## Ru2GaAl [Fm-3m]
r²SCAN+rVV10 results
V/N: 13.3 Å³ per atom

## Na2V3O7 [P-31c]
r²SCAN+U results
calculated minimum vertical gap between the valence and conduction bands: 2.07 eV

## Nb13Ge3 [Fm-3], (311) surface plane
DFT (r2SCAN) results
surface energy σ: 2.31 J/m²

## Y3CO [Fddd], spin-orbit: if heavy
linear response in r²SCAN results
electron-phonon coupling constant: 0.33

## Cs7B12H12 [R-3m]
DFT (r2SCAN) results
heat of formation: -0.34 eV atom⁻¹

## HgZnSeS [R3m]
r²SCAN+rVV10 results
largest principal value of the r2SCAN BTE lattice thermal conductivity tensor at 300 K: 2.06 W m⁻¹ K⁻¹

## Hg3S2O7 [P1]
r²SCAN+D4 results
V/N: 18.1 Å³ per atom

## InGaSe3 [P61]
r²SCAN+rVV10 results
bulk elastic modulus: 33 GPa